First-principles data

According to PET-OMAD-S (machine-learned potential), GaAlP2 (P3m1) (at 2 GPa) has a lowest optical phonon at the zone centre (negative if imaginary) of 63.77 cm⁻¹.

According to MACE-MPA-0 (machine-learned potential), LiMgPtSn (F-43m, #216) has a lowest optical phonon at the zone centre (negative if imaginary) of 113.2 cm⁻¹.

At the MACE-MPA-0 (machine-learned potential) level, ordered Hf0.5Zr1.5CrN3 (P-3m1, #164) shows a lowest optical phonon at the zone centre (negative if imaginary) of 51.57 cm⁻¹.

According to Stillinger-Weber (force field), HgZnSeTe (R3m) (-1.2% biaxial strain in the (0001) plane) has a lowest optical phonon at the zone centre (negative if imaginary) of 56.50 cm⁻¹.

According to MACE-MPA-0+D3(BJ) (machine-learned potential), ordered Na0.5Li0.5TaO3 (Fm-3m, #225) has a lowest optical phonon at the zone centre (negative if imaginary) of -239.4 cm⁻¹.

According to DFT-PBE, pyrite-type RhSe2 has a lowest optical phonon at the zone centre (negative if imaginary) of 69.10 cm⁻¹.

According to PET-OMat-S (machine-learned potential), KSnF3 (Pm-3m, #221) has a lowest optical phonon at the zone centre (negative if imaginary) of -151.3 cm⁻¹.

At the PET-OMat-S (machine-learned potential) level, ordered Sn1.5Ge1.5N4 (R3, #146) shows a lowest optical phonon at the zone centre (negative if imaginary) of 90.89 cm⁻¹.